Calculated properties

At the derived from HSE06, and from the study of self-trapping (r2SCAN, with the carrier's self-interaction removed), with any spin-orbit correction level, AlLuO₃ perovskite shows a theoretical bandgap with any SOC correction, minus the depth of the hole polaron level of 6.50 eV. At the derived from HSE06, and from the study of self-trapping (r2SCAN, with the carrier's self-interaction removed), with any spin-orbit correction level, Bi₂GeO₅ [Cmc2₁] shows a theoretical bandgap with any SOC correction, minus the depth of the hole polaron level of 2.42 eV. According to derived from HSE06, and from the study of self-trapping (r2SCAN, with the carrier's self-interaction removed), with any spin-orbit correction, ordered AgAlTe₀.₅S₁.₅ [C2] has a theoretical bandgap with any SOC correction, minus the depth of the hole polaron level of 2.18 eV. According to derived from HSE06, and from the study of self-trapping (r2SCAN, with the carrier's self-interaction removed), with any spin-orbit correction, WCaO₄ [P2/c] has a theoretical bandgap with any SOC correction, minus the depth of the hole polaron level of 2.91 eV. At the derived from HSE06, and from the study of self-trapping (r2SCAN, with the carrier's self-interaction removed), with any spin-orbit correction level, ZnBaO₂ [P3₁21] shows a theoretical bandgap with any SOC correction, minus the depth of the hole polaron level of 3.20 eV. At the derived from HSE06, and from the study of self-trapping (r2SCAN+rVV10, with the carrier's self-interaction removed), with any spin-orbit correction level, Sr₃Ge₂O₇ [I4/mmm] shows a theoretical bandgap with any SOC correction, minus the depth of the hole polaron level of 2.06 eV. At the derived from HSE06, and from the study of self-trapping (r2SCAN, with the carrier's self-interaction removed), with any spin-orbit correction level, W₂BaO₆ [C2/m] shows a theoretical bandgap with any SOC correction, minus the depth of the hole polaron level of 0.97 eV. At the derived from HSE06, and from the study of self-trapping (r2SCAN, with the carrier's self-interaction removed), with any spin-orbit correction level, TaCuRb₂S₄ [Fddd] shows a theoretical bandgap with any SOC correction, minus the depth of the hole polaron level of 2.80 eV. At the derived from HSE06, and from the study of self-trapping (r2SCAN, with the carrier's self-interaction removed), with any spin-orbit correction level, NbBi₃O₇ [C222₁] shows a theoretical bandgap with any SOC correction, minus the depth of the hole polaron level of 1.58 eV. According to derived from HSE06, and from the study of self-trapping (r2SCAN, with the carrier's self-interaction removed), with any spin-orbit correction, MgLi₂GeO₄ [Pmn2₁] has a theoretical bandgap with any SOC correction, minus the depth of the hole polaron level of 3.67 eV. At the derived from HSE06, and from the study of self-trapping (r2SCAN+rVV10, with the carrier's self-interaction removed), with any spin-orbit correction level, BiSeS₅ [P1] shows a theoretical bandgap with any SOC correction, minus the depth of the hole polaron level of 1.12 eV. According to derived from HSE06, and from the study of self-trapping (r2SCAN+rVV10, with the carrier's self-interaction removed), with any spin-orbit correction, Li2MgZrO4 [Imm2] has a theoretical bandgap with any SOC correction, minus the depth of the hole polaron level of 2.52 eV. At the derived from HSE06, and from the study of self-trapping (r2SCAN, with the carrier's self-interaction removed), with any spin-orbit correction level, Hf₃Sr₂O₈ [C2/m] shows a theoretical bandgap with any SOC correction, minus the depth of the hole polaron level of 3.72 eV. According to derived from HSE06, and from the study of self-trapping (r2SCAN, with the carrier's self-interaction removed), with any spin-orbit correction, RbTl₃I₆O₁₈ [P-1] has a theoretical bandgap with any SOC correction, minus the depth of the hole polaron level of 1.30 eV. According to derived from HSE06, and from the study of self-trapping (r2SCAN, with the carrier's self-interaction removed), with any spin-orbit correction, cubic CaSiO₃ perovskite has a theoretical bandgap with any SOC correction, minus the depth of the hole polaron level of 4.57 eV. At the derived from HSE06, and from the study of self-trapping (r2SCAN+rVV10, with the carrier's self-interaction removed), with any spin-orbit correction level, TiC₂O₆ [P2₁/c] shows a theoretical bandgap with any SOC correction, minus the depth of the hole polaron level of 1.63 eV. At the derived from HSE06, and from the study of self-trapping (r2SCAN, with the carrier's self-interaction removed), with any spin-orbit correction level, Mg2GeSiN4 [I-4] shows a theoretical bandgap with any SOC correction, minus the depth of the hole polaron level of 3.95 eV. At the derived from HSE06, and from the study of self-trapping (r2SCAN, with the carrier's self-interaction removed), with any spin-orbit correction level, ordered Mg₀.₅Zn₀.₅O [Pna2₁] shows a theoretical bandgap with any SOC correction, minus the depth of the hole polaron level of 3.11 eV. According to derived from HSE06, and from the study of self-trapping (r2SCAN, with the carrier's self-interaction removed), with any spin-orbit correction, zircon-type ScPO₄ [I4₁/amd] has a theoretical bandgap with any SOC correction, minus the depth of the hole polaron level of 5.33 eV. According to derived from HSE06, and from the study of self-trapping (r2SCAN, with the carrier's self-interaction removed), with any spin-orbit correction, pre-perovskite TiPbO₃ [I4/m] has a theoretical bandgap with any SOC correction, minus the depth of the hole polaron level of 2.19 eV. According to derived from HSE06, and from the study of self-trapping (r2SCAN, with the carrier's self-interaction removed), with any spin-orbit correction, AlSc₃O₆ [R-3] has a theoretical bandgap with any SOC correction, minus the depth of the hole polaron level of 4.81 eV. According to derived from HSE06, and from the study of self-trapping (r2SCAN, with the carrier's self-interaction removed), with any spin-orbit correction, Sm₂Se₃O₉ [P-1] (remark: 4f levels left out) has a theoretical bandgap with any SOC correction, minus the depth of the hole polaron level of 3.33 eV. At the derived from HSE06, and from the study of self-trapping (r2SCAN, with the carrier's self-interaction removed), with any spin-orbit correction level, ZnCN₂ [I-42d] shows a theoretical bandgap with any SOC correction, minus the depth of the hole polaron level of 4.08 eV. At the derived from HSE06, and from the study of self-trapping (r2SCAN+rVV10, with the carrier's self-interaction removed), with any spin-orbit correction level, Ge₅F₁₂ [P2₁/c] shows a theoretical bandgap with any SOC correction, minus the depth of the hole polaron level of 2.38 eV.